compound; system; functional; shortest Ag-Rh distance [Å]; Bader charge of the Ag solute [e]; expansion normal to the boundary, relative to the clean one [Å]
Ag impurity in a Σ5(001) twist boundary of FCC Rh; substituting for Rh, 1.38 solute atoms per nm²; r2SCAN; 2.78; 0.07; 0.02